Simulation summary

We ran PBEsol on CoPdSr2Si2 (space group P-4m2) (remark: without LO-TO splitting) and found that its highest phonon wavenumber at q = 0 (without LO–TO splitting) is 373 cm⁻¹.
When AlNiTcTi (space group F-43m) is calculated with PBEsol (remark: without LO-TO splitting), the highest phonon wavenumber at q = 0 (without LO–TO splitting) is 329 cm⁻¹.
We ran PBEsol on InRh2Mn (space group P4/mmm) (+2% biaxial strain in the (001) plane) (remark: without LO-TO splitting) and found that its highest phonon wavenumber at q = 0 (without LO–TO splitting) is 242 cm⁻¹.
When Ti2Co3Al (space group R-3m) is calculated with PBEsol (remark: without LO-TO splitting), the highest phonon wavenumber at q = 0 (without LO–TO splitting) is 524 cm⁻¹.
We ran PET-MAD-S 1.6 (machine-learned potential) on Zn2SrRb2S4 (space group C2/m) (remark: without LO-TO splitting) and found that its highest phonon wavenumber at q = 0 (without LO–TO splitting) is 319 cm⁻¹.
When Co2PtCuO4 (space group P2/m) is calculated with SevenNet-l3i5 (machine-learned potential) (remark: without LO-TO splitting), the highest phonon wavenumber at q = 0 (without LO–TO splitting) is 690 cm⁻¹.
When Hg2PbSe2Te (space group Immm) is calculated with PET-OMAD-S (machine-learned potential) (remark: without LO-TO splitting), the highest phonon wavenumber at q = 0 (without LO–TO splitting) is 145 cm⁻¹.
We ran MEAM (force field) on FeMn5 (space group Cm) (remark: without LO-TO splitting) and found that its highest phonon wavenumber at q = 0 (without LO–TO splitting) is 238 cm⁻¹.
When Al6Cu2CoRu (space group P3m1) is calculated with PET-OMat-S (machine-learned potential) (remark: without LO-TO splitting), the highest phonon wavenumber at q = 0 (without LO–TO splitting) is 379 cm⁻¹.
When CoMnF6 (space group R-3) is calculated with CHGNet 0.3.0 (machine-learned potential) (remark: without LO-TO splitting), the highest phonon wavenumber at q = 0 (without LO–TO splitting) is 473 cm⁻¹.
When CaPb4O5 (space group I4/m) is calculated with MACE-MPA-0 (machine-learned potential) (remark: without LO-TO splitting), the highest phonon wavenumber at q = 0 (without LO–TO splitting) is 474 cm⁻¹.
When VW8 (space group I4/mmm) is calculated with SevenNet-0 (machine-learned potential) (remark: without LO-TO splitting), the highest phonon wavenumber at q = 0 (without LO–TO splitting) is 204 cm⁻¹.
When TiSHCl (space group R3m) is calculated with rev-vdW-DF2 (remark: without LO-TO splitting), the highest phonon wavenumber at q = 0 (without LO–TO splitting) is 1294 cm⁻¹.
When Mg2GeSiO6 (space group Cc) is calculated with rigid-ion Morse (force field) (remark: without LO-TO splitting), the highest phonon wavenumber at q = 0 (without LO–TO splitting) is 1001 cm⁻¹.
We ran LDA on Ga2Ni3IrRe2 (space group P-4m2) (remark: without LO-TO splitting) and found that its highest phonon wavenumber at q = 0 (without LO–TO splitting) is 258 cm⁻¹.
We ran PET-OMat-S (machine-learned potential) on Ag2CoNiAl4 (space group P4mm) (remark: without LO-TO splitting) and found that its highest phonon wavenumber at q = 0 (without LO–TO splitting) is 335 cm⁻¹.